| formula | symmetry | functional | remark | result |
|---|---|---|---|---|
| Li2Co2Al3V5O20 | Cmcm | a learned potential, on a structure that the potential relaxed and DFT didn't | - | volume of the MLFF-optimized structure without DFT optimization 10.83 Å³/atom; ΔE_f with both energy and relaxation from an ML potential instead of DFT -2.502 eV per atom; ΔE_MLIP vs. competing phases (MLIP-relaxed, not DFT-relaxed) 38 meV/atom |
| Rb2Ni4O8(NO3) | P3m1 | r²SCAN+rVV10 | - | mass density 3.72 g/cc; signed distance to the hull of all other phases (positive above) 2 meV/atom; cohesion energy 4.33 eV per atom; DOS at the Fermi level 0.10 per eV per atom |
| RbIn2Cl2F5 | I4/mmm | r2SCAN meta-GGA | - | atomic volume 20.9 Å³/atom |
| RbHgScF6 | Pmmm | r²SCAN+rVV10 | - | total magnetic moment per atom 0.00 μB per atom |
| HoHgCd | Immm | r2SCAN meta-GGA | 4f moments left out; the magnetic order is undecided | total magnetic moment per atom 0.05 μB per atom |
| RuInGa2 | P4_2/mnm | HSE06 hybrid DFT | - | computed band gap 0.00 eV |
| RbSbAs | C2/m | HSE06 hybrid DFT | - | computed band gap 0.64 eV |
| Rb4OBr2 | I4/mmm | G0W0 with the Bethe-Salpeter equation (from r²SCAN) | - | computed G0W0+BSE optical gap 1.87 eV; lowest direct exciton energy (G0W0+BSE) 1.87 eV; computed exciton binding energy included in the optical gap 0.60 eV |
| K8LaCo | P-3m1 | r2SCAN meta-GGA | - | enthalpy of formation 0.05 eV per atom |
| Na3VO2(HIO6)·5H2O | P-1 | HSE06 hybrid DFT | - | computed band gap 4.57 eV |
| NiFe3O6 | R3 | r²SCAN+U | the magnetic order is undecided | largest atomic magnetic moment 3.89 μ_B; magnetisation μ_0M 0.23 T; magnitude of the spin polarization at the Fermi level 100 %; energetic preference for ferromagnetism over the lowest-lying alternative ordering -141 meV per magnetic atom |
| TiMoBr2Cl4 | C2/m | r²SCAN+U+rVV10 | - | enthalpy of formation -1.46 eV per atom |